| crystal | space group | system | method | remark | result |
|---|---|---|---|---|---|
| BiInK2IBr5 | P1 | - | HSE06 hybrid DFT | - | highest phonon frequency at q = 0 for the cell used in the calculation 145.5 cm⁻¹; mixing energy relative to K2InBiBr6 and K2InBiI6 in the R3 structure 0.933 meV/atom |
| La2CuSi | Pmmm | on the lattice of La2AgSi | optB88-vdW | - | calculated energy band gap 0.00 eV |
| ZnPd2V | P4/mmm | - | HSE06 hybrid DFT | without LO-TO splitting | highest Γ-point phonon frequency 271 cm⁻¹ |
| MgB2C2 | Pnnm | - | r2SCAN meta-GGA | - | ε(0) 12.0 |
| cubic perovskite MgRbCl3 | - | +1% biaxial strain parallel to (110), zero out-of-plane strain | DD-r2SCANH | - | calculated energy band gap 7.80 eV |
| rhombohedral TiBaO3 | - | +2.25% uniaxial deformation along [11-20] | SevenNet-l3i5 (machine-learned potential) | - | E_strained − E_unstrained 1.091 meV/atom; σ (uniaxial, tension positive) 1.646 GPa |
| LiAg9 | P4/mmm | - | HSE06 hybrid DFT | doubtful: it relaxed to a cell whose proportions differ from the given one's by over 8% | calculated energy band gap 0.00 eV |
| Ga2PtRh3 | P2/m | (001) plane strained biaxially by +1% | r2SCAN meta-GGA | - | d_max from Pt to its first coordination shell 2.880 Å; out-of-plane strain normal to (001) -0.830 % |
| Lu2YMgO | P4/mmm | - | r2SCAN meta-GGA | - | DOS near EF (about ±0.2 eV) 0.487 states/eV per atom; unscreened plasma energy averaged over polarisation directions 3.339 eV; in-plane Drude plasma frequency 3.178 eV; unscreened plasma frequency along c 3.640 eV; ρ × λ (directional average) 19.31 10⁻¹⁶ Ω m²; ρλ perpendicular to the c-axis 21.11 10⁻¹⁶ Ω m² |
| VAlO4 | P2/c | - | MS0 | - | calculated energy band gap 1.87 eV |
| Ag2KCsO4 | C2 | - | TM | - | formation enthalpy -0.69 eV/atom |
| Pb5Hg2S4Se3 | R3m | - | DFT (PBEsol) | doubtful | average electron effective mass 0.15 m_0 |
| Ca3SbBrCl2 | P4/mmm | - | DFT (PBEsol) | doubtful | optical birefringence (extraordinary minus ordinary) -0.060 |
| WZr3SSe7 | Pm | - | r2SCAN meta-GGA | doubtful: it includes the strain energy of another functional's geometry | formation enthalpy -1.16 eV/atom |
| K2Li4BiSb | Pmm2 | - | PET-MAD-S 1.6 (machine-learned potential) | - | V/N 28.0 Å³ per atom |
| Mg4InGaBi2N8 | Pm | - | MACE-MPA-0 (machine-learned potential) | without LO-TO splitting | highest Γ-point phonon frequency 552 cm⁻¹ |
| In4ZnSb4S | R3m | - | HSE06 hybrid DFT | - | V/N 32.4 Å³ per atom |
| CdCrF6 | R-3 | - | r2SCAN meta-GGA | - | lowest zone-center optical phonon frequency (negative if imaginary) 116.0 cm⁻¹ |
| Al6MoWCo4 | I4/mmm | - | BEEF-vdW | doubtful | V/N 12.9 Å³ per atom |
| CuZnSn2O6 | R3 | - | r2SCAN meta-GGA | - | net magnetization 0.10 μB per atom |
| Sn2Au2Ca | I4/mmm | - | OFR2 | - | V/N 24.1 Å³ per atom |
| ZrHfS2Se2 | P1 | - | HSE06+D3(BJ) | - | V/N 22.3 Å³ per atom |
| Ir2Ti | Cmmm | - | r2SCAN meta-GGA | - | lowest zone-center optical phonon frequency (negative if imaginary) 85.97 cm⁻¹ |
| BaSr3Ni4Si4 | I4mm | - | PET-OMAD-S (machine-learned potential) | - | lowest zone-center optical phonon frequency (negative if imaginary) 81.27 cm⁻¹ |